DFT results

At the rev-vdW-DF2 level, the reaction Al(hfac)I* → Al(hfac)* + I* on Al/Cu-terminated θ-CuAl2(101) (hfac: hexafluoroacetylacetonate) shows an Al-I bond length in the transition state (breaking bond) of 3.57 angstrom, a magnitude of the imaginary frequency at the transition state in the rigid-slab approximation of 40 1/cm, a q_Bader(ads) at the TS of -1.21 e and a ΔE_ZPE‡ for the forward reaction of -0.02 eV.